Computed values

At the r2SCAN+rVV10, against HSE06's band edges level, hydrogen at an interstitial site in PdNa2Se2 (Immm) shows a defect's donor level, below the conduction-band bottom of 0.21 eV, a defect's acceptor level, above the valence-band top of 0.83 eV, a defect's deepest level, from the nearer band edge of 0.21 eV and a formation energy of interstitial H⁺ at the valence-band top of 0.79 eV.